Computed values

crystal	symmetry	method	E_vac − EF [eV]
hexagonal Zr3Nb2Ga3C(21-30)	No. 193	r²SCAN	4.52